DFT results

lithium metaniobate (#161), isotypic with LiNbO3, isotropic tensile stress state
functional: PBEsol
remark: past the first instability in r2SCAN
stress under hydrostatic tension at 4% mean linear strain: 8.36 GPa